First-principles data

silver indium telluride AgInTe2 [I-42d]; G0W0 with spin-orbit coupling; theoretical bandgap energy 0.82 eV; vs experiment: band gap 0.99 eV (300 K, indirect, absorption)